Calculated properties

With r²SCAN, we obtain for YIr<sub>2</sub>O<sub>6</sub> in P-31m, no. 162 an elastic shear modulus of 56 GPa and a Young's modulus (Y) of 152 GPa.

Calculations on Mg<sub>6</sub>Ni<sub>3</sub>Fe<sub>2</sub>O<sub>12</sub> in P-3m1, no. 164 with r2SCAN+U yield an elastic shear modulus of 104 GPa and a Young's modulus (Y) of 260 GPa.